Computed values

Formula  Symmetry  Case  Theory  Remark  Result
V_O–2F complex near the interface of a-HfO$_{2}$ on a-InGaZnO$_{4}$  -  0.0 Å deep in a-HfO$_{2}$, measured from interface 1  HSE  one site in one model  net spin moment (charge state +1) 1 μB; largest Hirshfeld spin of one atom, on O (charge state +1) 0.48 μB
[Fe(C$_{5}$H$_{7}$O$_{2}$)(OH)(H$_{2}$O)$_{3}$]+ in water  -  octahedral, sextet, ligand bound by 2 carbonyl O; ligand, in any protonation state: acetylacetonate  ωB97M-V/SMD//B3LYP-D4 with 12 explicit outer waters  -  total intrinsic atomic orbital charge on the outer waters 0.33 e
MoSi$_{2}$ (molybdenum disilicide)  I4/mmm, #139  free-standing [110] NW (diameter 1.65 nm), 72 atoms per unit cell, composition Mo$_{24}$Si$_{48}$  RPBE on rescaled r2SCAN geometries  not checked against measurements  excess energy over the bulk crystal (0 K) 0.442 eV/atom; excess energy per nominal surface area (0 K) 2.14 J/m²
MgCl$_{2}$ (10$\bar{1}$4) surface  -  reaction Mg(py)2* + 2 Cl* → Mg vacancy + MgCl2(py)2(g) (py = pyridine) at a top Mg atom (originally bonded to 5 Cl), A = 1.56 nm² per surface cell  ωB97M-V//r2SCAN+rVV10  not checked against measurements; a state may be metastable  desorption energy of the etch product 2.31 eV
solid Ti(C5H4tBu)2Cl2  -  crystallizing as discrete molecules in P21, with Z = 2 for the primitive cell  rev-vdW-DF2  -  mean Ti-Cl bond length 2.368 Å; mean Ti-C bond length 2.410 Å; shortest intermolecular Cl-H contact 2.52 Å; shortest intermolecular C-H contact 2.63 Å; shortest intermolecular H-H contact 2.18 Å
amorphous InGaZnO$_{4}$  -  Ga atom (bonded to 5 O; 3.96 Å from the defect) at an O vacancy holding one H (charge -1; as H on metal; the missing O was bonded to 1 In, 1 Ga and 1 Zn; nearest metals Ga at 1.4 Å, In at 1.7 Å, Zn at 2.2 Å, Zn at 3.3 Å and In at 3.5 Å)  HSE06 on r2SCAN geometries  such values missed their lab check; a learned potential made the glass; metals trap two of the electrons, and in HSE06 such forms are almost never as stable as charge +1  quadrupole coupling C_Q of ⁷¹Ga -10.2 MHz
interstitial H near the interface of Si3N4 on Si(001)  -  0.5 Å into the Si from interface 1, bonded to 1 N at charge +1, bonded to 1 Si at charge -1  HSE  one site in one model; one charge is only metastable; the H stays a proton, with its electrons on the stack's own atoms; its depth differs with its charge; this method missed its lab check  transition level above valence band of Si (+1/0) 1.19 eV; transition level below conduction band of Si (+1/0) -0.06 eV; transition level above valence band of amorphous Si3N4 (+1/0) 2.70 eV; transition level below conduction band of amorphous Si3N4 (+1/0) 1.75 eV
Si(100)-2×1 covered by OH and H (one each per dimer), same-side OH arrangement along the dimer row  -  reaction O-H* + O-HfCl3* → (O)2HfCl2* + HCl (later ligand exchange; following O-H* + HfCl4 → O-HfCl3* + HCl; the grafted Hf is bonded to one O and one OH of the surface), lateral cell area of 1.18 nm²  r2SCAN+rVV10  -  zero-point correction to the activation barrier -0.13 eV; zero-point correction to the reaction energy (to the separated products) -0.13 eV